DFT results

Compound, Symmetry, Method, Net magnetic moment [μB per atom]
antimonyl iodide, C2/m, r2SCAN+rVV10, 0.00
AuCrTeSe, R3m, r2SCAN+rVV10, 0.00
TaMoSe, P4/nmm, r2SCAN+D4, 0.00
TaSi, P2_13, DFT-r2SCAN, 0.00
MgCN2, P63/mmc, DFT-HSE06, 0.00
HgCd2Br6, P-31m, r2SCAN+rVV10, 0.00
Rh2GeAs, Pmn2_1, DFT-r2SCAN, 0.00
Li4MgPdHg2, I4/mmm, DFT-r2SCAN, 0.00